Relaxed structures from a DFT study of Mn on Al's site in Ga7AlAs8 (F-43m)

They can include metastable forms and reference structures, such as a clean host or a free molecule. Learned potentials proposed many of the starting structures, and made any amorphous part.

A periodic cell (Al3As32Ga28Mn, charge +3, net moment 5 μB), relaxed in HSE06:
64
Lattice="0 11.3396 0 -11.3396 0 0 0 0 11.3396" pbc="T T T"
Al -0.003 5.677 0.003
Al -5.659 11.333 0.003
As -7.092 1.412 1.415
As -1.418 1.417 1.416
As -9.924 4.244 1.415
As -4.246 4.259 1.422
As -7.077 7.089 1.421
As -1.409 7.093 1.409
As -9.919 9.918 1.416
As -4.242 9.926 1.409
Ga -8.494 0.006 2.831
Ga -2.824 0.003 2.824
Ga -11.33 2.842 2.831
Ga -5.649 2.838 2.822
Ga -8.498 5.687 2.822
Ga -2.824 5.713 2.823
Ga -11.333 8.512 2.825
Ga -5.623 8.512 2.823
As -7.131 4.204 4.232
As -1.423 4.259 4.245
As -4.252 7.084 4.249
As -7.076 9.912 4.245
As -1.411 9.926 4.241
As -9.938 1.397 4.252
As -4.254 1.411 4.252
As -9.925 7.082 4.252
Ga -2.823 2.84 5.648
Ga -8.496 8.512 5.648
Ga -2.824 8.511 5.623
Ga -5.663 0.004 5.664
Ga -8.516 2.82 5.657
Ga -11.332 5.673 5.663
Mn -5.682 5.654 5.679
Al -0.003 11.332 5.657
As -7.09 1.413 7.089
As -1.416 1.412 7.09
As -9.923 4.245 7.089
As -4.236 4.206 7.132
As -7.13 7.1 7.132
As -1.423 7.09 7.076
As -9.923 9.919 7.09
As -4.245 9.913 7.075
Ga -8.495 0.001 8.495
Ga -2.831 0.007 8.494
Ga -11.335 2.84 8.495
Ga -5.659 2.82 8.517
Ga -8.517 5.677 8.517
Ga -2.822 5.688 8.498
Ga -11.328 8.505 8.494
Ga -5.647 8.514 8.498
As -9.922 1.414 9.918
As -4.254 1.397 9.938
As -7.091 4.245 9.923
As -1.416 4.244 9.922
As -9.938 7.082 9.938
As -4.252 7.084 9.925
As -7.091 9.92 9.922
As -1.417 9.918 9.916
Ga -11.329 0.006 11.329
Ga -8.497 2.839 11.335
Ga -2.831 2.842 11.329
Ga -5.663 5.673 11.332
Ga -8.494 8.505 11.329
Ga -2.823 8.512 11.334

A periodic cell (Al3As32Ga28Mn, charge +2, net moment 2 μB), relaxed in DD-RSH-CAM with forces of up to 0.12 eV/Å left:
64
Lattice="0 11.3396 0 -11.3396 0 0 0 0 11.3396" pbc="T T T"
Al 0 5.671 0.005
Al -5.664 11.336 0.005
As -7.094 1.416 1.406
As -1.408 1.415 1.416
As -9.92 4.242 1.406
As -4.241 4.258 1.417
As -7.078 7.094 1.418
As -1.399 7.097 1.394
As -9.921 9.927 1.415
As -4.239 9.937 1.394
Ga -8.494 0.003 2.829
Ga -2.822 0.01 2.823
Ga -11.332 2.842 2.829
Ga -5.639 2.822 2.816
Ga -8.514 5.696 2.817
Ga -2.803 5.713 2.822
Ga -11.326 8.514 2.823
Ga -5.623 8.533 2.823
As -9.948 1.387 4.243
As -7.163 4.172 4.217
As -1.412 4.257 4.242
As -4.239 7.097 4.231
As -7.08 9.924 4.242
As -1.403 9.933 4.234
As -4.249 1.407 4.254
As -9.929 7.087 4.253
Ga -2.803 2.819 5.641
Ga -8.516 8.532 5.641
Ga -2.811 8.524 5.635
Ga -8.537 2.798 5.682
Mn -5.689 5.646 5.68
Ga -11.337 5.675 5.673
Ga -5.66 11.338 5.673
Al 0 11.335 5.662
As -7.09 1.405 7.09
As -1.408 1.404 7.092
As -9.93 4.245 7.09
As -4.21 4.175 7.132
As -7.161 7.126 7.132
As -1.421 7.091 7.074
As -9.932 9.928 7.092
As -4.244 9.914 7.074
Ga -8.5 0.001 8.503
Ga -11.335 2.836 8.503
Ga -5.648 2.806 8.53
Ga -8.53 5.689 8.53
Ga -2.817 5.679 8.5
Ga -11.338 8.507 8.498
Ga -5.657 8.519 8.5
Ga -2.829 11.337 8.498
As -9.926 1.409 9.917
As -4.244 1.387 9.946
As -7.094 4.242 9.911
As -1.407 4.244 9.932
As -9.949 7.092 9.947
As -4.25 7.086 9.916
As -7.091 9.929 9.932
As -1.411 9.925 9.912
Ga -11.336 0 11.332
Ga -8.502 2.833 11.326
Ga -2.823 2.833 11.337
Ga -5.655 5.681 11.337
Ga -8.502 8.512 11.337
Ga -2.818 8.518 11.329

A periodic cell (Al3As32Ga28Mn, net moment 4 μB), relaxed in DD-RSH-CAM:
64
Lattice="0 11.3396 0 -11.3396 0 0 0 0 11.3396" pbc="T T T"
Al -0.005 5.674 0.007
Al -5.663 11.332 0.007
As -7.089 1.409 1.402
As -1.413 1.421 1.412
As -9.925 4.247 1.402
As -4.243 4.262 1.416
As -7.073 7.092 1.415
As -1.405 7.091 1.397
As -9.916 9.922 1.411
As -4.245 9.93 1.397
Ga -8.495 0 2.837
Ga -2.827 -0.001 2.826
Ga -11.334 2.841 2.837
Ga -5.649 2.828 2.824
Ga -8.507 5.688 2.825
Ga -2.823 5.704 2.831
Ga -11.335 8.508 2.826
Ga -5.633 8.513 2.831
As -9.942 1.392 4.245
As -4.241 1.411 4.25
As -7.148 4.186 4.194
As -1.423 4.252 4.245
As -4.234 7.102 4.225
As -7.082 9.914 4.246
As -1.401 9.934 4.239
As -9.923 7.094 4.253
Ga -2.825 8.511 5.632
Ga -5.669 0.001 5.666
Ga -8.523 2.813 5.66
Ga -2.796 2.808 5.685
Mn -5.688 5.648 5.693
Ga -11.336 5.665 5.665
Ga -8.526 8.54 5.687
Al -0.005 11.331 5.666
As -7.082 1.422 7.086
As -1.387 1.392 7.095
As -4.201 4.179 7.109
As -9.913 4.256 7.087
As -7.155 7.134 7.11
As -1.421 7.088 7.074
As -9.943 9.949 7.095
As -4.248 9.913 7.075
Ga -8.497 0.009 8.503
Ga -2.835 0 8.502
Ga -11.327 2.84 8.502
Ga -5.638 2.818 8.516
Ga -8.517 5.7 8.516
Ga -2.821 5.663 8.498
Ga -11.336 8.502 8.502
Ga -5.676 8.516 8.5
As -9.918 1.419 9.923
As -4.252 1.391 9.945
As -1.403 4.247 9.927
As -7.08 4.256 9.899
As -9.946 7.083 9.946
As -4.257 7.08 9.904
As -7.089 9.933 9.929
As -1.416 9.92 9.914
Ga -11.334 0.003 11.337
Ga -8.487 2.848 11.326
Ga -2.834 2.839 11.337
Ga -5.669 5.666 11.332
Ga -8.498 8.501 11.338
Ga -2.832 8.503 11.326

A periodic cell (Al3As32Ga28Mn, charge -1, net moment 5 μB), relaxed in DD-RSH-CAM:
64
Lattice="0 11.3396 0 -11.3396 0 0 0 0 11.3396" pbc="T T T"
Al -0.006 5.666 0.004
Al -5.669 11.331 0.004
As -7.088 1.401 1.391
As -1.413 1.419 1.416
As -9.935 4.248 1.391
As -4.249 4.252 1.42
As -7.085 7.088 1.421
As -1.403 7.09 1.401
As -9.915 9.923 1.416
As -4.246 9.933 1.4
Ga -8.498 0 2.837
Ga -2.835 0.004 2.834
Ga -11.336 2.838 2.836
Ga -5.691 2.822 2.817
Ga -8.514 5.645 2.817
Ga -2.829 5.699 2.828
Ga -11.331 8.501 2.833
Ga -5.636 8.507 2.828
As -4.25 1.425 4.25
As -7.13 4.206 4.191
As -1.422 4.253 4.249
As -9.91 7.087 4.25
As -4.221 7.114 4.221
As -7.083 9.914 4.248
As -1.401 9.934 4.244
As -9.945 1.391 4.253
Ga -8.511 2.826 5.629
Ga -2.828 8.507 5.635
Ga -5.667 -0.001 5.665
Ga -2.817 2.822 5.691
Mn -5.686 5.65 5.686
Ga -11.336 5.67 5.665
Ga -8.513 8.519 5.691
Al -0.006 11.331 5.669
As -7.08 1.431 7.077
As -1.392 1.401 7.089
As -4.191 4.206 7.13
As -9.905 4.257 7.077
As -7.129 7.144 7.13
As -1.42 7.088 7.082
As -9.936 9.944 7.088
As -4.248 9.914 7.081
Ga -8.494 0.011 8.493
Ga -2.838 0 8.498
Ga -11.324 2.842 8.493
Ga -5.632 2.825 8.508
Ga -2.817 5.647 8.512
Ga -8.509 5.703 8.509
Ga -11.336 8.499 8.499
Ga -5.69 8.519 8.512
As -9.918 1.417 9.917
As -4.255 1.393 9.944
As -1.393 4.248 9.934
As -7.077 4.257 9.904
As -9.944 7.079 9.944
As -4.25 7.086 9.91
As -7.088 9.943 9.935
As -1.416 9.922 9.913
Ga -8.494 2.842 11.322
Ga -2.835 2.836 11.337
Ga -5.667 5.67 11.337
Ga -8.501 8.5 11.336
Ga -2.834 8.502 11.33
Ga -11.336 11.338 11.335

A periodic cell (Al3As32Ga28Mn, charge +4), relaxed in DD-RSH-CAM with forces of up to 0.10 eV/Å left:
64
Lattice="0 11.3396 0 -11.3396 0 0 0 0 11.3396" pbc="T T T"
As -7.083 1.412 1.421
As -1.422 1.407 1.419
As -4.25 4.243 1.426
As -9.924 4.252 1.422
As -7.092 7.086 1.427
As -1.417 7.078 1.415
As -9.928 9.915 1.418
As -4.258 9.919 1.414
Ga -8.494 0.007 2.822
Ga -2.829 0.006 2.828
Ga -11.329 2.841 2.821
Ga -5.679 2.849 2.84
Ga -8.487 5.657 2.84
Ga -2.84 5.707 2.837
Ga -11.329 8.507 2.827
Ga -5.628 8.496 2.837
As -4.252 1.415 4.248
As -1.428 4.244 4.246
As -9.921 7.083 4.248
As -7.092 9.908 4.246
As -9.934 1.402 4.257
As -7.055 4.281 4.29
As -4.301 7.035 4.314
As -1.413 9.922 4.255
Ga -8.49 2.845 5.636
Ga -11.338 5.693 5.646
Ga -2.836 8.501 5.626
Ga -5.642 11.337 5.645
Al -11.331 0.005 5.676
Ga -2.83 2.84 5.671
Mn -5.686 5.651 5.698
Ga -8.496 8.505 5.67
As -4.269 4.275 7.048
As -7.061 7.067 7.048
As -7.092 1.405 7.088
As -1.419 1.41 7.085
As -9.93 4.243 7.088
As -1.427 7.09 7.091
As -9.925 9.916 7.085
As -4.246 9.909 7.092
Ga -8.498 0.007 8.499
Ga -2.823 0.007 8.495
Ga -11.329 2.838 8.499
Ga -5.636 2.849 8.483
Ga -8.487 5.699 8.484
Ga -2.836 5.661 8.487
Ga -11.329 8.513 8.495
Ga -5.675 8.499 8.488
As -9.927 1.409 9.927
As -4.259 1.405 9.929
As -7.095 4.24 9.924
As -1.421 4.252 9.923
As -9.931 7.077 9.929
As -4.251 7.084 9.919
As -7.084 9.914 9.922
As -1.419 9.916 9.928
Ga -11.333 0.003 11.334
Al -5.678 0.006 11.33
Ga -8.499 2.836 11.333
Ga -2.824 2.842 11.328
Al -11.329 5.658 11.33
Ga -5.647 5.689 11.335
Ga -8.493 8.512 11.328
Ga -2.828 8.508 11.328

A periodic cell (Al3As32Ga28Mn, charge -2, net moment 2 μB), relaxed in DD-RSH-CAM:
64
Lattice="0 11.3396 0 -11.3396 0 0 0 0 11.3396" pbc="T T T"
Ga -2.845 2.83 0.003
Ga -8.507 8.491 0.002
As -7.076 1.415 1.397
As -1.412 1.42 1.411
As -9.921 4.258 1.397
As -4.24 4.265 1.419
As -7.071 7.097 1.419
As -1.403 7.089 1.386
As -9.914 9.924 1.412
As -4.247 9.934 1.386
Ga -8.497 0.003 2.841
Ga -11.334 2.838 2.84
Ga -2.824 5.701 2.834
Ga -5.633 8.512 2.834
Ga -0.007 8.501 2.842
Ga -2.834 11.329 2.842
Ga -5.655 2.83 2.852
Ga -8.506 5.681 2.851
As -7.139 4.198 4.228
As -1.412 4.261 4.241
As -4.213 7.122 4.215
As -7.074 9.924 4.24
As -9.931 1.406 4.251
As -4.236 1.417 4.258
As -9.918 7.101 4.258
As -1.393 9.942 4.251
Ga -2.823 8.512 5.634
Ga -8.527 2.808 5.678
Ga -2.798 2.814 5.673
Mn -5.665 5.67 5.674
Ga 0 5.663 5.67
Ga -8.521 8.538 5.673
Ga -5.674 11.336 5.67
Al -0.001 11.334 5.651
As -7.09 1.41 7.093
As -1.389 1.395 7.069
As -9.927 4.246 7.093
As -4.212 4.181 7.093
As -7.156 7.123 7.093
As -1.423 7.089 7.072
As -9.941 9.947 7.07
As -4.247 9.912 7.072
Ga -5.644 2.81 8.509
Ga -0.009 2.824 8.522
Ga -2.832 5.649 8.506
Ga -8.526 5.69 8.509
Ga -5.686 8.502 8.506
Ga 0.001 8.497 8.5
Ga -8.511 11.327 8.522
Ga -2.84 11.337 8.499
As -9.902 1.433 9.932
As -4.251 1.395 9.938
As -7.069 4.266 9.882
As -1.407 4.255 9.94
As -9.941 7.084 9.937
As -4.258 7.077 9.904
As -7.082 9.928 9.94
As -1.413 9.924 9.905
Ga -8.477 2.858 11.32
Ga -5.677 5.659 11.338
Al -0.003 5.677 11.334
Ga -2.838 8.498 11.314
Ga -11.338 11.337 11.332
Al -5.659 11.333 11.334

A periodic cell (Al3As32Ga28Mn, charge +1, net moment 3 μB), relaxed in DD-RSH-CAM:
64
Lattice="0 11.3396 0 -11.3396 0 0 0 0 11.3396" pbc="T T T"
Al -0.005 5.677 0.004
Al -5.658 11.331 0.003
As -7.092 1.406 1.403
As -1.414 1.419 1.413
As -9.929 4.244 1.402
As -4.242 4.262 1.418
As -7.074 7.093 1.417
As -1.4 7.094 1.4
As -9.917 9.921 1.413
As -4.242 9.935 1.399
Ga -8.499 0.001 2.832
Ga -2.825 -0.001 2.824
Ga -11.334 2.837 2.832
Ga -5.649 2.826 2.812
Ga -8.51 5.686 2.812
Ga -2.822 5.705 2.821
Ga -11.336 8.511 2.825
Ga -5.631 8.513 2.821
As -9.942 1.393 4.247
As -4.25 1.409 4.25
As -7.145 4.191 4.207
As -1.418 4.262 4.241
As -9.927 7.085 4.25
As -4.239 7.097 4.236
As -7.073 9.917 4.241
As -1.401 9.935 4.242
Ga -2.814 2.828 5.648
Ga -8.508 8.522 5.648
Ga -2.823 8.512 5.631
Ga -5.672 0.001 5.672
Ga -8.526 2.811 5.659
Mn -5.688 5.648 5.686
Ga -11.335 5.664 5.671
Al -0.004 11.331 5.657
As -7.087 1.42 7.086
As -1.405 1.406 7.09
As -9.916 4.249 7.086
As -4.21 4.193 7.146
As -7.143 7.126 7.146
As -1.418 7.093 7.073
As -9.929 9.931 7.091
As -4.242 9.917 7.072
Ga -8.497 0.004 8.496
Ga -2.833 0.001 8.498
Ga -11.332 2.838 8.496
Ga -5.661 2.81 8.527
Ga -8.526 5.676 8.526
Ga -2.812 5.688 8.51
Ga -11.334 8.502 8.498
Ga -5.648 8.524 8.51
As -9.92 1.415 9.918
As -4.248 1.393 9.942
As -7.087 4.249 9.916
As -1.404 4.244 9.928
As -9.943 7.087 9.942
As -4.25 7.086 9.926
As -7.092 9.932 9.928
As -1.414 9.921 9.916
Ga -11.333 0.003 11.332
Ga -8.498 2.837 11.331
Ga -2.833 2.837 11.334
Ga -5.671 5.664 11.334
Ga -8.499 8.503 11.335
Ga -2.824 8.511 11.336

A periodic cell (Al3As32Ga28Mn, charge +3, net moment 1 μB), relaxed in DD-RSH-CAM:
64
Lattice="0 11.3396 0 -11.3396 0 0 0 0 11.3396" pbc="T T T"
As -7.077 1.409 1.405
As -1.404 1.426 1.401
As -9.923 4.254 1.405
As -4.237 4.259 1.409
As -7.073 7.095 1.409
As -1.399 7.1 1.397
As -9.906 9.928 1.402
As -4.231 9.933 1.397
Ga -8.489 0.006 2.82
Ga -2.81 0.016 2.809
Ga -11.326 2.842 2.819
Ga -5.633 2.83 2.809
Ga -8.502 5.698 2.809
Ga -2.807 5.721 2.806
Ga -11.316 8.522 2.809
Ga -5.611 8.525 2.805
As -9.943 1.388 4.245
As -4.242 1.41 4.239
As -7.158 4.174 4.197
As -1.409 4.26 4.235
As -9.922 7.09 4.239
As -4.233 7.1 4.235
As -7.072 9.922 4.236
As -1.399 9.933 4.23
Ga -5.646 0 5.646
Ga -2.809 2.83 5.63
Ga -11.333 5.685 5.646
Ga -8.502 8.522 5.63
Ga -2.806 8.526 5.612
Ga -8.526 2.806 5.653
Mn -5.68 5.653 5.676
Al -11.336 11.335 5.656
As -7.092 1.403 7.09
As -1.407 1.409 7.076
As -9.929 4.24 7.09
As -1.409 7.095 7.071
As -9.922 9.925 7.076
As -4.237 9.922 7.07
As -4.197 4.175 7.155
As -7.157 7.134 7.156
Ga -2.822 0.006 8.488
Ga -11.335 2.832 8.499
Ga -5.655 2.807 8.523
Ga -8.525 5.676 8.524
Ga -2.81 5.7 8.501
Ga -11.326 8.511 8.489
Ga -5.631 8.522 8.501
Ga -8.5 11.337 8.499
As -9.919 1.414 9.917
As -4.247 1.389 9.941
As -7.092 4.239 9.928
As -1.407 4.254 9.92
As -9.943 7.085 9.941
As -4.241 7.09 9.921
As -7.078 9.924 9.92
As -1.404 9.93 9.903
Ga -11.33 0.001 11.329
Ga -8.5 2.832 11.335
Ga -2.822 2.842 11.324
Al -11.336 5.674 11.334
Ga -5.647 5.685 11.331
Ga -8.49 8.51 11.324
Ga -2.809 8.522 11.314
Al -5.658 11.335 11.335

A periodic cell (Al3As32Ga28Mn, charge +4, net moment 4 μB), relaxed in DD-RSH-CAM:
64
Lattice="0 11.3396 0 -11.3396 0 0 0 0 11.3396" pbc="T T T"
Al 0 5.675 0.004
Al -5.66 11.335 0.004
As -7.087 1.411 1.411
As -1.411 1.42 1.419
As -9.924 4.248 1.411
As -4.243 4.254 1.42
As -7.081 7.092 1.42
As -1.403 7.091 1.401
As -9.917 9.925 1.418
As -4.245 9.932 1.402
Ga -8.486 0.011 2.833
Ga -2.82 0.011 2.822
Ga -11.324 2.85 2.833
Ga -5.639 2.829 2.817
Ga -8.506 5.697 2.818
Ga -2.81 5.727 2.823
Ga -11.325 8.516 2.822
Ga -5.609 8.525 2.824
As -4.253 1.404 4.25
As -7.17 4.165 4.21
As -1.422 4.259 4.241
As -4.24 7.096 4.235
As -7.076 9.914 4.242
As -1.409 9.927 4.239
As -9.948 1.388 4.255
As -9.932 7.083 4.25
Ga -2.811 2.828 5.637
Ga -8.508 8.525 5.637
Ga -2.813 8.523 5.626
Ga -5.656 0.004 5.666
Ga -8.528 2.808 5.683
Mn -5.688 5.648 5.677
Ga -11.331 5.68 5.666
Al 0 11.336 5.661
As -7.094 1.4 7.096
As -1.418 1.403 7.085
As -9.935 4.241 7.097
As -4.205 4.171 7.141
As -7.164 7.131 7.141
As -1.427 7.084 7.074
As -9.932 9.918 7.085
As -4.251 9.909 7.074
Ga -2.831 0.003 8.491
Ga -5.644 2.817 8.521
Ga 0 2.836 8.501
Ga -8.519 5.692 8.521
Ga -2.821 5.68 8.496
Ga -11.333 8.504 8.491
Ga -5.656 8.515 8.496
Ga -8.499 11.336 8.501
As -9.923 1.412 9.922
As -4.256 1.386 9.944
As -7.095 4.241 9.917
As -1.41 4.248 9.933
As -9.949 7.08 9.944
As -4.253 7.083 9.92
As -7.088 9.926 9.933
As -1.419 9.916 9.914
Ga -11.332 0.004 11.329
Ga -8.495 2.84 11.335
Ga -2.824 2.84 11.328
Ga -5.648 5.687 11.337
Ga -8.496 8.511 11.328
Ga -2.821 8.515 11.334

A periodic cell (Al3As32Ga28Mn, charge +2, net moment 4 μB), relaxed in DD-RSH-CAM:
64
Lattice="0 11.3396 0 -11.3396 0 0 0 0 11.3396" pbc="T T T"
Ga -5.662 5.673 0.001
Al -0.004 5.68 0.006
Ga -2.825 8.51 0.002
Al -5.656 11.332 0.006
As -7.091 1.403 1.4
As -1.42 1.416 1.413
As -9.933 4.245 1.4
As -4.244 4.259 1.416
As -7.077 7.091 1.416
As -1.405 7.086 1.4
As -9.92 9.916 1.413
As -4.25 9.931 1.4
Ga -8.493 0.007 2.838
Ga -2.826 0 2.831
Ga -11.328 2.843 2.839
Ga -5.651 2.834 2.815
Ga -8.502 5.685 2.815
Ga -2.823 5.715 2.831
Ga -11.335 8.51 2.831
Ga -5.621 8.513 2.831
As -4.256 1.411 4.246
As -7.151 4.184 4.199
As -1.423 4.26 4.239
As -9.925 7.079 4.246
As -4.243 7.093 4.236
As -7.075 9.913 4.239
As -1.406 9.93 4.244
As -9.945 1.39 4.251
Ga -2.818 2.837 5.65
Ga -8.499 8.517 5.649
Ga -2.825 8.511 5.629
Ga -5.663 0.005 5.673
Ga -8.516 2.82 5.662
Mn -5.69 5.646 5.687
Ga -11.331 5.672 5.673
Al -0.004 11.332 5.659
As -7.087 1.416 7.08
As -1.409 1.406 7.082
As -9.92 4.249 7.08
As -1.423 7.091 7.069
As -9.93 9.926 7.082
As -4.245 9.913 7.069
As -4.21 4.186 7.15
As -7.149 7.126 7.15
Ga -8.491 0.004 8.495
Ga -2.831 0.007 8.498
Ga -11.332 2.844 8.495
Ga -5.656 2.818 8.527
Ga -8.518 5.68 8.527
Ga -2.815 5.689 8.506
Ga -11.329 8.505 8.498
Ga -5.647 8.521 8.506
As -9.923 1.413 9.912
As -4.257 1.39 9.939
As -7.087 4.249 9.917
As -1.407 4.248 9.924
As -9.946 7.079 9.939
As -4.253 7.082 9.921
As -7.088 9.928 9.924
As -1.42 9.916 9.913
Ga -11.329 0.007 11.335
Ga -8.495 2.841 11.334
Ga -2.83 2.843 11.334
Ga -8.492 8.506 11.334

A periodic cell (Al3As32Ga28Mn, charge -2, net moment 4 μB), relaxed in DD-RSH-CAM:
64
Lattice="0 11.3396 0 -11.3396 0 0 0 0 11.3396" pbc="T T T"
Ga -2.841 2.835 0
Ga -5.669 5.666 -0.001
Al -0.004 5.667 0.003
Ga -8.501 8.495 0
Al -5.669 11.332 0.003
As -7.081 1.4 1.395
As -1.413 1.423 1.412
As -9.935 4.255 1.395
As -4.246 4.257 1.419
As -7.079 7.089 1.419
As -1.398 7.088 1.398
As -9.914 9.923 1.412
As -4.248 9.938 1.398
Ga -2.838 0.004 2.838
Ga -5.695 2.828 2.824
Ga -0.001 2.834 2.839
Ga -8.508 5.641 2.823
Ga -2.829 5.696 2.828
Ga -11.332 8.497 2.838
Ga -5.64 8.507 2.828
Ga -8.501 11.335 2.839
As -4.249 1.432 4.249
As -7.128 4.208 4.203
As -1.42 4.256 4.245
As -9.904 7.086 4.249
As -4.211 7.125 4.21
As -7.079 9.916 4.245
As -1.398 9.937 4.248
As -9.943 1.393 4.255
Ga -8.512 2.824 5.638
Ga -2.829 8.507 5.639
Ga -2.824 2.828 5.694
Mn -5.672 5.664 5.671
Ga 0 5.666 5.669
Ga -8.507 8.512 5.694
Ga -5.669 11.336 5.669
Al -0.003 11.332 5.668
As -7.077 1.433 7.076
As -1.395 1.4 7.08
As -4.204 4.209 7.127
As -9.904 4.259 7.076
As -7.127 7.132 7.127
As -1.42 7.089 7.079
As -9.935 9.94 7.08
As -4.246 9.916 7.078
Ga -8.495 0.005 8.495
Ga -11.331 2.84 8.494
Ga -5.638 2.824 8.511
Ga -2.824 5.641 8.507
Ga -8.512 5.697 8.51
Ga -5.695 8.512 8.507
Ga -0.001 8.495 8.5
Ga -2.84 11.335 8.5
As -9.913 1.423 9.913
As -4.256 1.393 9.942
As -7.077 4.259 9.902
As -1.395 4.255 9.935
As -9.943 7.08 9.942
As -4.249 7.086 9.903
As -7.081 9.94 9.934
As -1.413 9.922 9.912
Ga -8.495 2.841 11.331
Ga -2.839 8.497 11.331
Ga 0 11.336 11.338

A periodic cell (Al3As32Ga28Mn, charge +3, net moment 5 μB), relaxed in DD-RSH-CAM:
64
Lattice="0 11.3396 0 -11.3396 0 0 0 0 11.3396" pbc="T T T"
Al -0.004 5.679 0.003
Al -5.657 11.331 0.004
As -7.089 1.405 1.406
As -1.419 1.417 1.418
As -9.931 4.247 1.406
As -4.245 4.259 1.421
As -7.076 7.091 1.421
As -1.405 7.088 1.404
As -9.919 9.916 1.418
As -4.248 9.931 1.404
Ga -8.493 0.007 2.831
Ga -2.826 0 2.826
Ga -11.329 2.843 2.831
Ga -5.65 2.834 2.815
Ga -8.502 5.685 2.815
Ga -2.824 5.715 2.823
Ga -11.336 8.51 2.826
Ga -5.621 8.512 2.823
As -7.153 4.182 4.203
As -1.423 4.26 4.243
As -4.242 7.094 4.239
As -7.076 9.913 4.243
As -1.406 9.93 4.247
As -9.945 1.39 4.255
As -4.253 1.411 4.252
As -9.925 7.082 4.252
Ga -2.816 2.835 5.649
Ga -8.501 8.519 5.648
Ga -2.824 8.512 5.621
Ga -5.663 0.004 5.663
Ga -8.519 2.817 5.655
Mn -5.689 5.646 5.687
Ga -11.332 5.672 5.663
Al -0.004 11.331 5.656
As -7.088 1.415 7.087
As -1.408 1.406 7.087
As -9.921 4.247 7.087
As -1.423 7.091 7.075
As -9.93 9.928 7.087
As -4.244 9.913 7.074
As -4.205 4.183 7.154
As -7.153 7.13 7.154
Ga -8.493 0.002 8.493
Ga -2.831 0.008 8.492
Ga -11.333 2.842 8.493
Ga -5.656 2.817 8.52
Ga -8.519 5.679 8.52
Ga -2.815 5.688 8.503
Ga -11.328 8.504 8.492
Ga -5.648 8.521 8.502
As -9.921 1.415 9.918
As -4.256 1.391 9.944
As -7.088 4.247 9.922
As -1.408 4.247 9.929
As -9.945 7.08 9.944
As -4.252 7.083 9.925
As -7.089 9.928 9.929
As -1.419 9.917 9.917
Ga -11.329 0.007 11.329
Ga -8.495 2.841 11.333
Ga -2.832 2.843 11.328
Ga -5.663 5.672 11.332
Ga -8.492 8.505 11.328
Ga -2.825 8.511 11.337
